First-principles data

When the reaction CH3C(CH2)CH2* → tmm* + H* on Si-terminated tetragonal WSi2(112) (tmm: trimethylenemethane) is calculated with r²SCAN+rVV10//rev-vdW-DF2 (remark: not checked against measurements), the ΔE_rxn (species adsorbed separately) is -0.31 eV.